Simulation summary

crystal & space group & system & method & result \\
\hline
SnSb & P6/mmm & at 6 GPa & PBEsol+D3(BJ)+SOC & density of states within about 0.2 eV of the Fermi level 0.487 states/eV per atom; mean Fermi velocity 13.69 10⁵ m/s \\
VMoN2 & P-3m1 & P-3m1 order with 12% unlike pairs & PET-MAD-S 1.6 (machine-learned potential) & energy of formation -0.9 eV per atom \\
Lu$_{2}$HfSiO$_{7}$ & Cm, #8 & - & SevenNet-0 (machine-learned potential) & volume 14 Å³ per atom \\
Ga$_{3}$AlP$_{4}$ & Amm2, #38 & (001) in-plane biaxial strain of -0.75% & PBE0@PBE & theoretical smallest direct gap 2.942 eV \\